First-principles data

At the r²SCAN level, a neutral Nb vacancy in Ti2NbB4 (Immm) (35-atom cell) shows a mean outward NN displacement Δr around the defect of -0.022 Å and a maximum atomic displacement in the host lattice of 0.048 Å. According to r²SCAN, Hg at the Al position in B2 cobalt aluminide (Pm-3m, no. 221) (1 out of 16) has a density of states N(E) averaged over approximately E_F ± 0.4 eV of 0.421 states/eV per atom. At the DFT-LDA level, Pd at the Si position in orthorhombic platinum silicide (Pnma, no. 62) (1 out of 16) (remark: doubtful: it includes the strain energy of another functional's geometry) shows an energy of substitution of 0.38 eV. At the DFT-LDA level, the (001) surface of monoclinic GeO2 (P21/c) (9.6 Å film) shows a theoretical energy band gap of 2.19 eV. As measured, bulk GeO2 (rutile, P42/mnm) has a band gap of 4.68 eV.